DFT results

Calculations on Zn3STe2 (Imm2) with r²SCAN+SOC yield an average electron effective mass of 0.14 m_e.